crystal & symmetry & case & method & remark & result \\
\hline
LaTiSi$_{2}$ & Pmn2$_{1}$, no. 31 & - & GGA-PBE & - & density of states within about 0.2 eV of the Fermi level 0.681 states/eV per atom \\
Hf$_{2}$NiCu (010) surface & Amm2, no. 38 & 4.8 Å thick & optB88-vdW & - & density of states within about 0.2 eV of the Fermi level 0.901 states/eV per atom \\
Pt$_{2}$Ni$_{3}$ & - & slab model of the (100) surface, slab thickness ca. 8 Å, Miller indices {211} in the underlying cubic lattice, Mn substitution at the outermost Pt positions & GGA-PBE & - & density of states within about 0.2 eV of the Fermi level 1.175 states/eV per atom; spin polarisation near the Fermi level -64.70 %; largest spin moment on one atom 3.727 μB \\
C40 tantalum disilicide & - & - & GGA-PBEsol & - & density of states within about 0.2 eV of the Fermi level 0.367 states/eV per atom \\
TaSiC2 & P63mc & - & GGA-PBE & - & density of states within about 0.2 eV of the Fermi level 0.349 states/eV per atom; shear modulus (Hill average) 97.36 GPa; Young's modulus (Hill average) 251.0 GPa; elastic constant C11 376.3 GPa; elastic constant C12 109.5 GPa; elastic constant C13 104.7 GPa \\
rutile-type iridium(IV) oxide (001) surface & - & 8.0 Å thick & GGA-PBEsol & - & density of states within about 0.2 eV of the Fermi level 0.860 states/eV per atom \\
CoNiAl$_{2}$ (001) surface & P2$_{1}$, no. 4 & 9.1 Å thick & GGA-PBE & - & density of states within about 0.2 eV of the Fermi level 0.635 states/eV per atom \\
hexagonal ReB2 & P63/mmc & - & AM05 & - & density of states within about 0.2 eV of the Fermi level 0.210 states/eV per atom \\
LaRu$_{2}$P$_{2}$ (101) surface & I4/mmm, no. 139 & 7.5 Å thick & r²SCAN & - & density of states within about 0.2 eV of the Fermi level 0.728 states/eV per atom \\
CaAg$_{2}$P$_{2}$ & I4/mmm, no. 139 & - & GGA-PBE & - & density of states within about 0.2 eV of the Fermi level 0.382 states/eV per atom \\
NbCd3 & - & (111) film, about 12 Å thick & r²SCAN & - & density of states within about 0.2 eV of the Fermi level 0.976 states/eV per atom \\
FeS (iron monosulfide) & P4/nmm, no. 129 & atomically thin sheet, 3-layer stack & rev-vdW-DF2 & doubtful & density of states within about 0.2 eV of the Fermi level 0.522 states/eV per atom \\
TaSi$_{3}$C$_{2}$Ge$_{2}$ & P3m1, no. 156 & - & GGA-PBEsol & - & density of states within about 0.2 eV of the Fermi level 0.426 states/eV per atom \\
Cu & - & (001) film, about 11 Å thick & GGA-PBE & doubtful & density of states within about 0.2 eV of the Fermi level 0.289 states/eV per atom \\
PtTe (11$\bar{2}$0) surface & R$\bar{3}$m, no. 166 & 7.9 Å thick & PW91 & - & density of states within about 0.2 eV of the Fermi level 0.486 states/eV per atom \\
TaWMo (010) surface & Fmm2, no. 42 & 6.9 Å thick & GGA-PBE & - & density of states within about 0.2 eV of the Fermi level 0.968 states/eV per atom \\
MnZn & Pm-3m & (110) surface, 8.5 Å film & GGA-PBE & not the ground state & density of states within about 0.2 eV of the Fermi level 0.887 states/eV per atom; largest spin moment on one atom 3.315 μB \\
InTe (indium(II) telluride) & - & slab model of the (110) surface, about 13 Å thick, with lead in place of the outermost indium & GGA-PBEsol & - & density of states within about 0.2 eV of the Fermi level 0.339 states/eV per atom \\
Ta2C & - & (10-10) film, about 8 Å thick, with W for the outermost Ta & GGA-PBE & - & density of states within about 0.2 eV of the Fermi level 0.639 states/eV per atom \\
MoTe2 & P21/m & sheet, 1 layer & r2SCAN+rVV10 & doubtful: the average over energy may be far from the value at the Fermi level itself, and can even change the other way & density of states within about 0.2 eV of the Fermi level 0.176 states/eV per atom \\
YAg$_{2}$ (100) surface & I4/mmm, no. 139 & 7.3 Å thick & PW91 & - & density of states within about 0.2 eV of the Fermi level 0.673 states/eV per atom \\
rock-salt TiN & Fm-3m & (001) surface, 14.7 Å film & GGA-PBE & - & density of states within about 0.2 eV of the Fermi level 0.450 states/eV per atom \\
PdNi & - & slab model of the (110) surface, slab thickness ca. 9 Å, Miller indices {100} in the underlying cubic lattice, Cu substitution at the outermost Pd positions & GGA-PBEsol & - & density of states within about 0.2 eV of the Fermi level 1.601 states/eV per atom; spin polarisation near the Fermi level -74.03 %; largest spin moment on one atom 0.721 μB \\
D022 niobium trialuminide & - & - & optB88-vdW & - & density of states within about 0.2 eV of the Fermi level 0.129 states/eV per atom \\